First-principles data

half-Heusler MgCuBi in F-43m | GGA-PBEsol | calculated energy gap 0.00 eV
rock salt dysprosium monoantimonide | r²SCAN | theoretical density 7.98 g/cm^3 | energy relative to competing phases -303 meV per atom | Fermi-level density of states 0.11 per eV per atom
RbIn2As2 in C2/m, No. 12, (100) slab | r2SCAN+rVV10 | E_surf 0.42 J/m2
V2O3(OH)2 in C2/m, No. 12, temperature: 300 | HSE06+D3 | four-phonon scattering rate normalized to the total rate for heat-carrying phonons at 300 K (BTE at the HSE06 level) 22.5 % | thermal-conductivity-weighted median phonon mean free path at 300 K from HSE06 BTE calculations 49.3 nm